Calculations on the gas-phase reaction Ti(NCO)(OMe)3 → Ti(OMe)3 + NCO with a collision-limit estimate on CCSD(T)//PBE0-D3(BJ) (remark: not checked against measurements) yield an upper bound on log10(k∞/s⁻¹) at 200 °C of -27.0, an upper bound on log10(k∞/s⁻¹) at 300 °C of -18.6 and an upper bound on log10(k∞/s⁻¹) at 400 °C of -12.8.
Calculations on a defect pair of germanium on the zirconium site and interstitial fluorine (Ge_Zr–F_i) in monoclinic zirconium dioxide (space group #14) (lowest-energy configuration for each charge state) with DD-r2SCAN (remark: not checked against measurements) yield a lowest diagonal component of the elastic dipole tensor in its principal axes, for charge state -3 and a Fermi level at the valence band edge (positive if it swells the crystal) of 11.7 eV, a middle of the three eigenvalues of the elastic dipole P, charge state q = -3, Fermi level pinned at the VBM, P > 0 for expansion of 18.1 eV and a highest principal component of the elastic dipole tensor, P_max (charge state -3, Fermi level at the valence band maximum, positive for expansion of the host) of 28.1 eV.
With r2SCAN+rVV10 on rescaled rev-vdW-DF2 geometries, we obtain for B_Si in PtSi(011) (Si termination, depth 5.1 Å) (cell edges b₀ < a₀ < c₀) (remark: the same calculation in rev-vdW-DF2 missed its lab check on pure metals) a reaction energy of B-for-Si substitution by BH3 gas, with 3/2 H2(g) and solid Si as by-products of 0.40 eV.
Calculations on tantalum on the aluminum site (TaAl) in B3 aluminum arsenide (charge state 0, 2 unpaired spins, defect concentration 1e20 cm⁻³) with r2SCAN + T-matrix and Boltzmann transport (remark: this method missed its lab check; leaves out scattering by the defect's spin or reorientation) yield a phonon thermal conductivity at room temperature with mean free paths limited to 20 nm by boundary scattering of 6.98 W/mK, a phonon thermal conductivity at room temperature with mean free paths limited to 100 nm by boundary scattering of 13.8 W/mK and a phonon thermal conductivity at room temperature with mean free paths limited to 1000 nm by boundary scattering of 21.6 W/mK.
Calculations on an O vacancy near the interface of SiO2 on 4H-SiC(11-20) (0.6 Å into the amorphous SiO2 from interface 1, at a site bonded to 2 Si) with HSE06 (remark: one site in one model; this method missed its lab check) yield an isotropic part of the 29Si hyperfine tensor at the atom with the largest spin, charge state +1 of -163.7 MHz.
Calculations on the recoil ejection of GeH2 from the surface of HF-modified H:Si0.5Ge0.5(100)-(2×1) (3.3 added HF/nm², originally one H per dimer atom) (surface-normal impulse toward the vacuum on all of GeH2, linked to the slab by 2 Ge–Si bonds, its Ge located 3.16 Å below the uppermost atom, 1.22 nm² cell at 0 K) with r²SCAN (remark: not checked against measurements) yield an energy cost of removing a neutral GeH2 group with both fragment and surface held rigid of 4.58 eV.
Calculations on the rupture of the silicon-silicon bond in SiH(OSiH3)(SiH3)-SiH3 (a molecular model of native oxide on Si) on attack by the OH⁻ ion in water (associative attack at 1 molar etchant, with 3 more water molecules included explicitly) with r2SCAN-D4/SMD//B3LYP-D4 (remark: this method missed its lab check) yield a ΔG of the reactant complex vs. separated reactants (25 °C) of 32.0 kJ/mol, a Gibbs free energy of the first intermediate (adduct) relative to the separated reactants at 25 °C of 11.5 kJ/mol, a G(TS2) − G(separated reactants) for the Si–Si bond-breaking step at 25 °C of 25.3 kJ/mol, a ΔG of the second intermediate vs. separated reactants (bond broken, new group bound to the center, 25 °C) of 4.7 kJ/mol, a G(TS3, H transfer) − G(isolated reactants) at 25 °C of -2.4 kJ/mol and a free energy of the product complex with respect to the isolated reactants at 25 °C of -99.7 kJ/mol.
With r2SCAN+rVV10//rev-vdW-DF2, we obtain for the decomposition of chemisorbed or physisorbed CH3CCH to surface-bound CH2CCH and H on Al/Sc-terminated Al3Sc(111) (remark: not checked against measurements) a reaction energy with each species adsorbed separately of 0.25 eV.
With r2SCAN+rVV10, we obtain for the reaction Hf(NMe2)4 → Hf(NMe2)3* + NMe2* (Hf(NMe2)4 = tetrakis(dimethylamido)hafnium) at a full inhibitor layer of HCOOH (bound by HCOOH → CHO2* + ½ H2; 6.7 per nm²) on bare Cu(111) (1.48 nm² cell) (remark: the inhibitors move aside, over an unknown barrier) a Hf–N distance between the reacting atoms in the transition state of 3.29 angstrom and a N–Cu distance between the reacting atoms in the transition state of 1.95 angstrom.
Calculations on MoCl5 adsorbed on a full inhibitor layer of butanethiol (bound by BuSH → C4H9S* + ½ H2; 5.7 per nm²) on clean ruthenium (0001) surface (cell footprint 1.57 nm²) with transition-state theory on optB88-vdW//r2SCAN+rVV10 (remark: not checked against measurements; each molecule is taken to wait as the bound ion; the adsorbed precursor is ionized, so this holds only at about one per cell; with estimated vibrations) yield an Arrhenius E_des for intact molecular desorption at 400 °C of 1.40 eV, a log10 k_des (k_des in s⁻¹) for desorption of the intact molecule at 250 °C of 3.4, a log10 k_des (k_des in s⁻¹) for desorption of the intact molecule at 400 °C of 6.4 and a log10 k_des (k_des in s⁻¹) for desorption of the intact molecule at 550 °C of 8.3.
Calculations on the gas-phase dissociative electron attachment e⁻ + Ga(OMe) → Ga⁻ + OCH3 with B2GP-PLYP-D3(BJ)//ωB97X-D3(BJ) (remark: not checked against measurements; an atom's spin-orbit lowering may be too small) yield a thermodynamic threshold energy at 0 K of 3.98 eV.
With r²SCAN, we obtain for a defect pair of tungsten on the hafnium site and a native oxygen interstitial (W_Hf–O_i) in ordered Hf0.5Zr0.5O2 (space group #7) (polar orthorhombic phase, Hf and Zr in alternate (001) planes, charge +2, on the O site with 2 Zr at 2.04 to 2.16 Å and 1 Hf at 2.13 Å, atom: Zr with 8 O at 2.09 to 2.32 Å, 2.1 Å from the defect) a ground-state partial charge on zirconium from Bader analysis of 2.67 e and a Zr Bader charge variation ΔQ with respect to the perfect lattice of 0.00 e.